Formula  Case  Method  Remark  Result
a-GaZnO (Ga:Zn = 5:1)  Ga atom (bonded to 4 O at 1.80 to 1.88 Å) (the lower in coupling of 2 such), melt-quench model no. 4, without defects  DFT-r2SCAN  such values missed their lab check; a learned potential made the glass  C_Q (e²qQ/h) of ⁷¹Ga 13.5 MHz; quadrupole asymmetry parameter η 0.27
amorphous oxide with a metal composition of In:Ga:Zn = 3:1:1  Ga atom (bonded to 4 O; to 5 O without the defect; 3.89 Å from the defect) at an O vacancy with one H 2.7 Å away (charge -1; as H on metal; the missing O was bonded to 2 In and 1 Ga; the metals nearest to the vacant site are In at 1.5 Å, Ga at 1.7 Å, In at 2.9 Å, Zn at 3.2 Å and In at 3.3 Å)  HSE06 on r2SCAN geometries  such values missed their lab check; a learned potential made the glass; metals trap two of the electrons, and in HSE06 such forms are almost never as stable as charge +1; includes a lasting rearrangement of the glass  C_Q (e²qQ/h) of ⁷¹Ga -28.8 MHz
a-InGaO (In:Ga = 2:1)  Ga atom (bonded to 4 O; 3.49 Å from the defect) at an O vacancy (charge 0; the missing O was bonded to 4 In; nearest metals In at 1.8 Å, In at 1.9 Å, In at 2.4 Å, In at 2.5 Å and Ga at 3.5 Å)  HSE06 on r2SCAN geometries  such values missed their lab check; a learned potential made the glass  C_Q (e²qQ/h) of ⁷¹Ga 24.1 MHz
a-GaZnO (Ga:Zn = 1:1)  Ga atom (bonded to 4 O; 2.82 Å from the defect) at interstitial H (charge +1; as a hydroxyl; nearest metals Zn at 2.5 Å, Ga at 2.5 Å, Zn at 2.5 Å, Zn at 2.6 Å and Ga at 2.8 Å)  LAK on r2SCAN geometries  such values missed their lab check; a learned potential made the glass; includes a lasting rearrangement of the glass  C_Q (e²qQ/h) of ⁷¹Ga 18.2 MHz
a-InGaO (In:Ga = 1:1)  Ga atom (bonded to 4 O at 1.85 to 1.89 Å), melt-quench model no. 6, without defects  DFT-r2SCAN  such values missed their lab check; a learned potential made the glass  C_Q (e²qQ/h) of ⁷¹Ga -6.6 MHz; quadrupole asymmetry parameter η 0.26
amorphous oxide with a metal composition of In:Ga:Zn = 1:3:6  Ga atom (bonded to 4 O at 1.80 to 1.88 Å), melt-quench model no. 8, without defects  HSE06 on r2SCAN geometries  such values missed their lab check; a learned potential made the glass  C_Q (e²qQ/h) of ⁷¹Ga -16.4 MHz
Ga2O3 in the amorphous phase  Ga atom (with a share of the trapped electrons; neighbours O at 1.91, 1.93 and 1.95 Å; nearest metal Ga at 2.45 Å; 1.14 Å from the defect) at an O vacancy with one H 2.5 Å away (charge -1; as H on metal; the missing O was bonded to 3 Ga; the metals nearest to the vacant site are Ga at 1.1 Å, Ga at 1.6 Å, Ga at 2.5 Å, Ga at 3.1 Å and Ga at 3.4 Å)  LAK on r2SCAN geometries  such values missed their lab check; a learned potential made the glass; metals trap two of the electrons  C_Q (e²qQ/h) of ⁷¹Ga -17.1 MHz; quadrupole asymmetry parameter η 0.58
amorphous In-Ga oxide (In:Ga = 1:5)  Ga atom (bonded to 4 O; 3.81 Å from the defect) at interstitial H (charge -1; as a hydroxyl; nearest metals Ga at 2.5 Å, In at 2.7 Å, Ga at 2.7 Å, Ga at 2.9 Å and Ga at 2.9 Å)  DFT-r2SCAN  such values missed their lab check; a learned potential made the glass; metals trap two of the electrons, and in HSE06 such forms are almost never as stable as charge +1  C_Q (e²qQ/h) of ⁷¹Ga 13.4 MHz; quadrupole asymmetry parameter η 0.38
amorphous oxide with a metal composition of In:Ga:Zn = 2:3:1  Ga atom (bonded to 4 O at 1.83 to 1.90 Å), melt-quench model no. 6, without defects  HSE06 on r2SCAN geometries  such values missed their lab check; a learned potential made the glass; the sign means little, as η is near 1  C_Q (e²qQ/h) of ⁷¹Ga -15.5 MHz
a-GaZnO (Ga:Zn = 2:1)  Ga atom (bonded to 4 O; 3.52 Å from the defect) at an O vacancy holding one H (charge +1; as H on metal; the missing O was bonded to 2 Ga and 2 Zn; nearest metals Ga at 2.2 Å, Zn at 2.4 Å, Ga at 2.4 Å, Zn at 2.6 Å and Ga at 3.5 Å)  DFT-r2SCAN  such values missed their lab check; a learned potential made the glass; the sign means little, as η is near 1  C_Q (e²qQ/h) of ⁷¹Ga -9.8 MHz; quadrupole asymmetry parameter η 0.99
low-density amorphous structure of InGaZnO4 at 4.75 grams per cubic centimetre  Ga atom (bonded to 5 O; to 4 O without the defect; 2.41 Å from the defect) at interstitial H (charge +1; as a hydroxyl; nearest metals Ga at 2.4 Å, Zn at 2.6 Å, In at 2.7 Å, Ga at 3.2 Å and Zn at 3.3 Å)  DFT-r2SCAN  such values missed their lab check; a learned potential made the glass; includes a lasting rearrangement of the glass  C_Q (e²qQ/h) of ⁷¹Ga -29.6 MHz; quadrupole asymmetry parameter η 0.79
a-GaZnO (Ga:Zn = 1:2)  Ga atom (bonded to 5 O; 3.39 Å from the defect) at an O vacancy holding two H (charge 0; as two H on metals; the missing O was bonded to 2 Ga and 1 Zn; nearest metals Zn at 1.7 Å, Ga at 2.3 Å, Ga at 2.3 Å, Zn at 3.4 Å and Ga at 3.4 Å)  LAK on r2SCAN geometries  such values missed their lab check; a learned potential made the glass  C_Q (e²qQ/h) of ⁷¹Ga -17.0 MHz
a-InGaO (In:Ga = 1:2)  Ga atom (bonded to 4 O; 3.62 Å from the defect) at an O vacancy holding two H (charge 0; as two H on metals; the missing O was bonded to 2 Ga; nearest metals Ga at 1.7 Å, Ga at 1.9 Å, Ga at 2.6 Å, In at 3.4 Å and In at 3.5 Å)  HSE06 on r2SCAN geometries  such values missed their lab check; a learned potential made the glass; includes a lasting rearrangement of the glass  C_Q (e²qQ/h) of ⁷¹Ga 20.3 MHz
amorphous oxide with a metal composition of In:Ga:Zn = 1:2:1  Ga atom (bonded to 5 O; 3.84 Å from the defect) at an O vacancy (charge +2; the missing O was bonded to 1 In and 2 Ga; nearest metals Ga at 2.1 Å, Ga at 2.3 Å, In at 3.2 Å, In at 3.4 Å and Ga at 3.5 Å)  LAK on r2SCAN geometries  such values missed their lab check; a learned potential made the glass; the structure isn't a minimum in HSE06; includes a lasting rearrangement of the glass  C_Q (e²qQ/h) of ⁷¹Ga -18.0 MHz
amorphous oxide with a metal composition of In:Ga:Zn = 1:3:2  Ga atom (bonded to 4 O; 3.20 Å from the defect) at an O vacancy with one H 3.9 Å away (charge -1; as H on metal; the missing O was bonded to 1 Ga and 3 Zn; the metals nearest to the vacant site are Ga at 1.6 Å, Zn at 1.6 Å, Ga at 2.0 Å, Ga at 3.2 Å and Ga at 3.3 Å)  HSE06 on r2SCAN geometries  such values missed their lab check; a learned potential made the glass; it may ionize in a larger cell; metals trap two of the electrons, and in HSE06 such forms are almost never as stable as charge +1  C_Q (e²qQ/h) of ⁷¹Ga 13.4 MHz
amorphous oxide with a metal composition of In:Ga:Zn = 1:4:1  Ga atom (bonded to 4 O at 1.80 to 1.89 Å), melt-quench model no. 5, without defects  DFT-r2SCAN  such values missed their lab check; a learned potential made the glass; the sign means little, as η is near 1  C_Q (e²qQ/h) of ⁷¹Ga 19.5 MHz; quadrupole asymmetry parameter η 0.93
a-GaZnO (Ga:Zn = 1:5)  Ga atom (bonded to 3 O and 1 H; to 4 O without the defect; 1.74 Å from the defect) at an O vacancy holding one H (charge +1; as H on metal; the missing O was bonded to 2 Ga and 1 Zn; nearest metals Ga at 1.9 Å, Ga at 2.0 Å, Zn at 2.6 Å, Zn at 3.0 Å and Zn at 3.4 Å)  DFT-r2SCAN  such values missed their lab check; a learned potential made the glass  C_Q (e²qQ/h) of ⁷¹Ga 22.2 MHz; quadrupole asymmetry parameter η 0.36